Task: estimate the optB88-vdW//r2SCAN+rVV10 result for the reaction O-H* + AlCl3 → O-AlCl2* + HCl at a full inhibitor layer of (dimethylamino)trimethylsilane (bound by SiMe3(NMe2) + H* → SiC3H9* + C2H7N; 2.8 per nm²) on amorphous SiO$_{2}$ film surface with an areal OH density of 4.1/nm² (1.45 nm² cell) (remark: not checked against measurements; one patch of a glass that a learned potential made; the slab has a lower form).
Answer: E$_{TS}$ − E(separated reactants) 0.39 eV, reaction barrier from the adsorbed state 1.27 eV, ΔE‡ shift of the TS level by the inhibitor (inhibited − uninhibited, best site on each) 1.47 eV and overall reaction energy, separated reactants to separated products -0.51 eV

Q: What does r2SCAN+rVV10 give for the reaction [C2H5O]* + RuCp2 → C5H5* + [C2H5O]Ru(C5H5) (RuCp2 = bis(cyclopentadienyl)ruthenium) at a full inhibitor layer of ethanol (bound by EtOH → C2H5O* + ½ H2; 4.7 per nm²), less one molecule per cell, on Cu (111), bare (1.48 nm² cell) (remark: not checked against measurements; a lower path may exist; an inhibitor lifts off the surface, over an unknown barrier; from a constrained structure, not a true saddle; the true top may be higher)?
A: The E$_{TS}$ − E(separated reactants) is 2.17 eV and the reaction barrier from the adsorbed state is 2.89 eV.

Task: estimate the rev-vdW-DF2//r2SCAN+rVV10 result for the reaction Hf(OtBu)4 → Hf(OtBu)3* + OtBu* (Hf(OtBu)4 = tetrakis(tert-butoxo)hafnium) at a full inhibitor layer of bis(dimethylamino)dimethylsilane (bound by SiMe2(NMe2)2 → SiC6H17N2* + ½ H2; 1.9 per nm²) on Ru (0001), bare (1.57 nm² cell) (remark: not checked against measurements; from a constrained structure, not a true saddle; the inhibitors move aside, over an unknown barrier).
Answer: E$_{TS}$ − E(separated reactants) 3.66 eV, reaction barrier from the adsorbed state 4.42 eV and ΔE‡ shift of the TS level by the inhibitor (inhibited − uninhibited, best site on each) 5.32 eV

Q: What does r2SCAN+rVV10 give for the reaction [C2H3O2]* + MoO2Cl2 → Cl* + [C2H3O2]MoO2Cl* at a full inhibitor layer of acetic acid (bound by AcOH + OH* → C2H3O2* + H2O; 4.5 per nm²), less one molecule per cell, on hydroxylated m-ZrO$_{2}$($\bar{1}$11), bridging OH coverage 4.5 nm⁻² (1.33 nm² cell) (remark: not checked against measurements; from a constrained structure, not a true saddle; the constraint may raise the top)?
A: The E$_{TS}$ − E(separated reactants) is -0.26 eV and the reaction barrier from the adsorbed state is 1.88 eV.